Formula  Space group  Functional  Compression modulus [GPa]
wurtz-stannite AgCd$_{2}$GaS$_{4}$  -  r2SCAN+rVV10  66
Al10 Pr1 Ru2  Cmcm  r²SCAN  121